First-principles data

formula; symmetry; case; theory; remark; result
hafnium zirconate (HfZrO₄); Pc; nearest-neighbor C_O–Ti_Hf pair, an ordered alloy, in its lowest form at each charge; HSE06; not checked against measurements; "lowest of the three principal elastic dipole components, charge +2, Fermi level pinned to the VBM (positive = lattice dilation) -5.3 eV; middle eigenvalue of the elastic dipole tensor, charge state +2, E_F at the valence band maximum (positive for lattice expansion) 0.3 eV; maximum eigenvalue of the elastic dipole tensor P_ij for q = +2 and E_F = E_VBM (positive = expansive) 5.2 eV"
cubic Al₄Sb₃As; P-43m; vanadium on the Al site, an ordered alloy; HSE06; this method missed its lab check; "most positive stable charge state 0.00 e; q_min (lowest stable charge state) -1 e"
layered Ruddlesden-Popper perovskite Sr₄Hf₃O₁₀; -; (001) film at -2% biaxial strain, space group P21/c, the ideal Ruddlesden-Popper cell's axes a ≤ b, single domain at 0 K and fixed strain; LDA; "not checked against measurements; the Ruddlesden-Popper cell can't hold tilts that may lower it"; "cross-plane relative permittivity ε_r from the D–E chord between ±1 MV/cm 18.7; out-of-plane induced polarization at 1 MV/cm 1.57 μC cm⁻²; energy-storage density W at 1 MV/cm normal to the film 0.78 J/cm³"
aluminium nitride (AlN); -; Hg_Al center, charge 0, spin 1/2, about C3v symmetry, nucleus: Al with 4 N at 1.89 to 1.90 Å, 2.78 Å from the atom with the most spin; HSE06; the isotropic part lacks core polarization; "aluminum-27 A-tensor principal value closest to zero 3.26 MHz; intermediate-magnitude principal component of A(²⁷Al) 3.26 MHz; largest-magnitude principal value of the ²⁷Al hyperfine tensor 4.24 MHz"
CHCCHC* dissociation to 2 CHC* on Ir(100); -; -; harmonic transition-state theory on RPBE//rev-vdW-DF2; -; "log10(k_1/s⁻¹), forward step, T = 200 °C -0.3; log10(k_1/s⁻¹), forward step, T = 300 °C 2.1; log10(k_1/s⁻¹), forward step, T = 400 °C 3.9; log10 of the site-normalized backward rate constant in s⁻¹ at unit coverages, 300 °C -1.2"
a-SiO₂ surface with 4.1 Si-CH₃ moieties per nm²; -; one impact of a neutral 35 eV Ar atom, incident along the normal, aimed at a point 0.1 Å from the middle of the widest gap between the top atoms, on a line that passes 1.83 Å from O 1.7 Å below the top and 1.53 Å from O 2.5 Å below the top, slab at 0 K; r2SCAN molecular dynamics; "not checked against measurements; one trajectory, not a mean; a learned potential made the glass"; "outgoing angle of the reflected argon atom with respect to the surface normal 21 deg; θ_scat of reflected Ar (measured from the incident direction) 159 deg"
cubic nickel monoaluminide (NiAl); Pm-3m; Cr diffusing by the vacancy mechanism, on Ni's site, paired with a vacancy of Ni; PBEsol on r2SCAN geometries; "not checked against measurements; an upper bound; activation energies built on it missed their lab check"; "E_m (3D) 2.73 eV; E_saddle,max (solute hops) − E_min (solute–vacancy pair) 2.35 eV"
shorted capacitor of wurtzite Al0.67Sc0.33N (0001) on Pt(111) and under Hf-ended HfN(111); -; 8 cation planes thick, ordered alloy with zigzag chains of the rarer cation, fcc Pt and rock-salt HfN strained to fit the film, abrupt single-domain model, polarized away from the top interface, planes counted from the interface that the polarization points away from; r2SCAN+rVV10; not checked against measurements; "mean Bader charge per cation in cation plane 7 2.23 e; mean Bader charge per cation in cation plane 8 2.18 e"